First-principles data

[r2SCAN+rVV10] freestanding ZrO₂ membrane with (101) faces and 8 cation layers, derived from the polar oIII polymorph (Pca2_1), polar axis [001], positive face: F⁻ added, negative face: O → F, 2 each per 37 Å² (remark: not checked against measurements; the k-mesh can miss a band edge): ionization energy (IE) of the surface toward which the polarization points = 7.66 eV, ionization potential (IP) of the negative polar face = 5.88 eV, P+ surface electron affinity = 3.70 eV, EA of the negatively polarized surface = 1.93 eV, calculated electronic band gap (counting any surface states) = 3.96 eV
[r2SCAN+rVV10] HfI₄/CoSi₂(111), clean surface, Si-Co-Si trilayer termination, adsorbed as the whole molecule, 0.91 per square nanometre (remark: at best metastable, as a reacted form is lower in r2SCAN+rVV10): total Bader charge summed over the adsorbate atoms, net of nuclear charge = 0.21 e, work function change upon adsorption = -0.35 eV
[RPBE//r2SCAN+rVV10] otherwise clean Si(001)-(2×1) surface, reaction F* + H* → HF(g) (recombinative desorption) at the two atoms of one dimer (Ge-F and Ge-H), surface supercell of 2.36 nm² (remark: not checked against measurements): reaction energy with products at infinite separation = 1.07 eV, reaction energy ΔE before by-product desorption, products adsorbed = 1.04 eV, E_des of the gaseous product = 0.03 eV
[HSE] α-quartz SiO₂, Pt in an interstitial position, total magnetization (μB): 1 for q = -1, 0 for q = -2, metastable minimum for q = -2 (remark: one charge is never the lowest (negative U); such values missed their lab check): full width at half maximum of the emission band at 0 K for hole capture at charge -2 = 0.53 eV
[r2SCAN+rVV10] Cl-covered Mo(110) at a coverage of 14.3 Cl atoms/nm², starting from the clean surface, reaction HCl(g) → Cl(surface) + 1/2 H2(g), cell area 0.84 nm² (remark: this method missed its lab check; a rebuilt layer, which a real surface needn't reach): integral reaction energy at this coverage, averaged from zero coverage = -1.35 eV
[PBEsol (partly with r2SCAN force constants) + T-matrix and Boltzmann transport] c-Si, Ir on a lattice site, charge +1, defect conc. 1E20 cm-3, w/o free-carrier scattering (remark: the same calculation in r2SCAN missed its lab check on dopants that give free carriers; from a small supercell, whose images affect the defect strongly): ⟨τph-def⁻¹⟩ at 1 THz (mass difference only) = 1.6 ns⁻¹, ⟨τph-def⁻¹⟩ at 1.5 THz (mass difference only) = 18 ns⁻¹, ⟨τph-def⁻¹⟩ at 2 THz (mass difference only) = 330 ns⁻¹, ⟨τph-def⁻¹⟩ at 3 THz (mass difference only) = 77 ns⁻¹, ⟨τph-def⁻¹⟩ at 4 THz (mass difference only) = 50 ns⁻¹, ⟨τph-def⁻¹⟩ at 6 THz (mass difference only) = 59 ns⁻¹
[scalar-relativistic Hartree-Fock] isolated system of one neutral barium atom and one neutral thallium atom, lowest electronic state found, relative to the separated-atom limit (remark: not checked against measurements; lacks spin-orbit coupling, which matters here): pair potential V(r) at r = 2 Å = 11.10 eV, pair potential V(r) at r = 2.2 Å = 5.804 eV, pair potential V(r) at r = 2.4 Å = 2.863 eV, pair potential V(r) at r = 2.6 Å = 1.237 eV, pair potential V(r) at r = 2.8 Å = 0.377 eV
[PBEsol on r2SCAN geometries] GaN [P63mc], Cd on Ga's site at the extrinsic stacking fault on (0001), charge -1 (remark: not checked against measurements): dopant segregation energy at the site closest to the fault plane, taken from the side of the polar fault with the lower dopant energy, negative values meaning segregation is favored = 0.182 eV, minimum segregation energy over sites near the planar fault, for the side of the polar fault on which the defect has the lower energy, negative if bound to the fault = 0.023 eV
[CCSD(T)//ωB97X-D3(BJ)] gas-phase DI channel e⁻ + HfHF₃ → 2e⁻ + HfF₃⁺ + H (remark: not checked against measurements): thermochemical onset at 0 K = 11.44 eV
[transition-state theory on r2SCAN+rVV10] a-Ta₂O₅ with a surface OH coverage of 4.7 per nm², reaction O-H* + Ru(tmm)(CO)3 → O-Ru(CO)3(tmm·H)* (Ru(tmm)(CO)3 = tricarbonyl(trimethylenemethane)ruthenium) at a full inhibitor layer of ethanol (bound by EtOH + OH* → C2H5O* + H2O; 4.7 per nm²), less one molecule per cell,, A = 1.27 nm², P = 10 Pa (remark: not checked against measurements; one patch of a glass that a learned potential made; the product can fall back, so it assumes a further step that takes 1 s; the slab has a lower form; with estimated vibrations): common logarithm of the net per-site reaction rate in s⁻¹ at 150 °C, competition from other reactions ignored = -7.8, common logarithm of the net per-site reaction rate in s⁻¹ at 250 °C, competition from other reactions ignored = -7.1, common logarithm of the net per-site reaction rate in s⁻¹ at 350 °C, competition from other reactions ignored = -8.1
[LAK on r2SCAN geometries] amorphous multicomponent oxide with In, Ga and Zn cations in a mole ratio of 2:1:3, In atom (neighbours O at 2.15, 2.17, 2.20 and 2.23 Å; nearest metal Zn at 3.13 Å; 2.0 Å from the defect) with the most spin in its sphere at an O vacancy holding one H (charge 0; as H on metal; the missing O was bonded to 2 In and 2 Zn; nearest metals Zn at 1.9 Å, In at 2.0 Å, Zn at 2.0 Å, In at 2.5 Å and In at 3.5 Å) (remark: a learned potential made the glass; it may ionize in a larger cell; this form is never the stable one in HSE06): integrated s spin density within the atom's PAW sphere = 0.173 electrons, spin-up minus spin-down p occupancy of the atom's PAW sphere = 0.071 electrons, atomic d spin population ρd within the PAW radius = 0.000 electrons
[harmonic transition-state theory on RPBE//rev-vdW-DF2] reaction Ti(cyclo[CCHCHCHCHCH])* → Ti* + cyclo[CCHCHCHCHCH]* on Si-terminated TiSi(210) (axes b < c < a): base-10 logarithm of the forward reaction rate constant in s⁻¹ at 200 °C = -8.0, base-10 logarithm of the forward reaction rate constant in s⁻¹ at 300 °C = -4.2, base-10 logarithm of the forward reaction rate constant in s⁻¹ at 400 °C = -1.5, log10 of the backward rate constant in site⁻¹ s⁻¹ at 300 °C and unit coverages = 10.4
[optB88-vdW//r2SCAN+rVV10] a-Al₂O₃ with a surface OH coverage of 7.2 per nm², reaction Ru(tmm)(CO)3 → Ru(tmm)(CO)2* + CO (Ru(tmm)(CO)3 = tricarbonyl(trimethylenemethane)ruthenium), supercell area of 1.11 nm² (remark: not checked against measurements; one patch of a glass that a learned potential made; the slab has a lower form): reaction energy with the products still adsorbed, referenced to the separated reactants = 0.09 eV, energy of the separated products relative to the separated reactants = 0.46 eV, product desorption energy = 0.37 eV
[r²SCAN] wurtzite AlN, Mn interstitial migration, path: the lowest for long-range travel within one plane, charge +2 (remark: the supercell may bias an open shell's anisotropy; not checked against measurements): ∂Em/∂ε_biax in the (001) plane, tensile strain positive = 83 meV/%, smallest signed change in migration barrier per unit tensile strain over all orientations, uniaxial stress along [100] = 28 meV/%, maximum strain derivative of the migration barrier over orientations, uniaxial stress along [100] (tensile strain positive) = 32 meV/%
[CCSD(T) with measured sublimation enthalpies and rev-vdW-DF2's formation energy of the solid] reaction Ti(CH3)2Cp2(g) + 4 SiH3Cl(g) → TiSi2(s) + 2 SiCl2(g) + 6 C2H4(g) + 2 H2(g): reaction enthalpy ΔH at T = 298 K = 3.44 eV
[r²SCAN] amorphous multicomponent oxide with In, Ga and Zn cations in a mole ratio of 3:1:1, In atom (neighbours O at 2.08, 2.08, 2.11, 2.28, 2.37 and 2.60 Å; nearest metal Zn at 3.09 Å; 4.84 Å from the defect) at an O vacancy (charge +1; the missing O was bonded to 2 In and 1 Ga; nearest metals Ga at 1.8 Å, In at 2.0 Å, In at 2.9 Å, In at 3.3 Å and Zn at 3.3 Å) (remark: a learned potential made the glass; this form is never the stable one in HSE06): integrated s spin density within the atom's PAW sphere = 0.005 electrons, spin-up minus spin-down p occupancy of the atom's PAW sphere = 0.001 electrons, atomic d spin population ρd within the PAW radius = 0.000 electrons